Calculated properties

r2SCAN meta-GGA gives TlAu(CN)2 [R-3m] a formation energy from the elements of 0.3 eV/atom.

r2SCAN meta-GGA predicts that CsCo₂H₄ [F4̄3m, no. 216] has a mean atomic volume of 16 Å³ per atom.